Computed values

rev-vdW-DF2 run on surface reaction BH2Br_ads → BHBr_ads + H_ads on single-crystal Mo(110) finished: dTS(B-H), breaking bond = 1.85 Å, ν‡ (magnitude of the imaginary frequency, fixed slab) = 703 1/cm, net QTAIM charge on the adsorbate in the transition state = -0.94 e, ZPVE correction to the forward barrier height = -0.11 eV